{"formula": "Y5GeSe4", "sg": "#87", "xc": "r²SCAN", "zz component of the Ge electric-field-gradient tensor in its principal axis system [×10²¹ V/m²]": 3.17, "EFG asymmetry parameter η at the Ge site": 0.00, "modulus of the germanium nuclear quadrupole coupling e²Qq/h [MHz]": 15.0, "highest nuclear quadrupole resonance frequency of germanium [MHz]": 2.51, "zz component of the Se electric-field-gradient tensor in its principal axis system [×10²¹ V/m²]": 1.62, "EFG asymmetry parameter η at the Se site": 0.43}
{"formula": "Au7In3", "sg": "#165", "xc": "r²SCAN", "unscreened Drude plasma frequency ħω_p [eV]": 4.72, "minimum Drude plasma frequency over polarization directions [eV]": 4.18, "plasmonic quality factor −ε1/ε2 at 633 nm": 0.74, "solar-weighted absorptance of an optically thick sample [%]": 26, "T_vis of a 10 nm film [%]": 19, "spectral extent of optical hyperbolicity [eV]": 0.00}
{"formula": "TiNb2Ir3", "sg": "#65", "xc": "r²SCAN", "average Bader volume per Ti atom [Å3]": 8.8, "average Bader volume per Nb atom [Å3]": 12.8, "average Bader volume per Ir atom [Å3]": 19.7}
{"formula": "C5H6O2", "sg": "P212121", "xc": "r2SCAN+rVV10", "formation enthalpy [eV atom⁻¹]": -0.3}
{"formula": "CaSeO4", "sg": "#88", "xc": "HSE06", "theoretical band-gap energy [eV]": 5.8}
{"formula": "Bi6UO12", "sg": "#148", "xc": "r²SCAN", "energy separation ΔE to the next valence band [eV]": 0.00}
{"formula": "ZrSnO4", "sg": "#119", "xc": "r²SCAN", "energy separation ΔE to the next valence band [eV]": 0.17}
{"formula": "Tl2RuCl6", "sg": "#139", "xc": "r2SCAN+rVV10", "dNN(Ru–Cl) [Å]": 2.30, "dNN(Tl–Cl) [Å]": 3.39}
{"formula": "La2Ir", "sg": "#62", "xc": "r²SCAN", "lightness (L*)": 70, "CIE a*": 15, "b* (CIELAB color)": 7, "chroma C*": 17}
{"formula": "Fr2Ga2Sb2O7", "sg": "#164", "xc": "r2SCAN + SOC", "valence-band spin-splitting energy [meV]": 0.00, "spin-splitting parameter α of the valence band [eV Å]": 0.00, "spin-splitting energy ΔE (CB) [meV]": 0.00, "spin-splitting coefficient α for conduction electrons [eV Å]": 0.00}
{"formula": "K2Mo2O5(SeO3)2", "sg": "Pnma", "xc": "r²SCAN", "zz component of the Mo electric-field-gradient tensor in its principal axis system [×10²¹ V/m²]": -5.20, "EFG asymmetry parameter η at the Mo site": 0.75, "modulus of the molybdenum nuclear quadrupole coupling e²Qq/h [MHz]": 2.76, "highest nuclear quadrupole resonance frequency of molybdenum [MHz]": 0.763, "zz component of the Se electric-field-gradient tensor in its principal axis system [×10²¹ V/m²]": -35.8, "EFG asymmetry parameter η at the Se site": 0.21}
{"formula": "YRh6Sb4", "sg": "#187", "xc": "r²SCAN", "bulk elastic modulus [GPa]": 168}
{"formula": "C10H16Cl2N4O3", "sg": "#2", "xc": "r2SCAN+rVV10", "formation enthalpy [eV atom⁻¹]": -0.3}
{"formula": "ErYNCl3", "sg": "#12", "xc": "r2SCAN+rVV10", "electron density-of-states effective mass [m_0]": 1.6, "effective density of states in the conduction band at 300 K [cm⁻³]": 5.1e+19, "energy separation to the next conduction band [eV]": 1.43, "effective mass of holes [m_0]": 2.6, "mdh* [m_0]": 8.1, "effective density of states in the valence band at 300 K [cm⁻³]": 5.8e+20}
{"formula": "SrLa2Co3O9", "sg": "C2/c", "xc": "r2SCAN+U", "elastic tensor component C46 [GPa]": -17.3}
{"formula": "Cu3ScS3", "sg": "#148", "xc": "r2SCAN shifted to the HSE06 gap", "real part of the refractive index at 589 nm with the electric field perpendicular to c": 3.41, "refractive index n in the crystallographic c direction at λ = 589 nm": 3.82}